Simulation summary

Crystal	Case	Theory	Remark	Zn 2p3/2 BE (vs. E_vac of the adsorbate-free surface, one-point calibration to experiment) [eV]
hydroxylated wz-ZnO(0001) (5.6 μ-OH nm⁻²)	surface Zn atom (bonded to 5 O; 1.2 Å below the adsorbate-free surface's top heavy atom; one of 2 alike) beside reacted EtSH (split into C2H5S (on Zn) and H (on O)), adsorbate coverage of 0.92 per nm²	HSE06 ΔSCF on r²SCAN+rVV10 geometries	its lab check passed, but had no case like this; the slab has an unscreened polarization field; the slab's own field lowers the top's lines by roughly 0.2 eV against the substrate's; its calibration, in a metal, may not carry over; other products may be lower	1024.30
non-crystalline InGaZnO4 carrying 6.9 OH per nm² of surface	surface Zn atom (bonded to 4 O; 1.9 Å below the adsorbate-free surface's top heavy atom) beside reacted TaCl5 (split into Cl4Ta (on In and O) and Cl (on Ga)), adsorbate coverage of 0.86 per nm²	PBEsol ΔSCF on r²SCAN+rVV10 geometries	its lab check passed, but had no case like this; one small patch, and a learned potential made the glass; the surface is metastable, as it has a lower form; its calibration, in a metal, may not carry over; other products may be lower	1026.06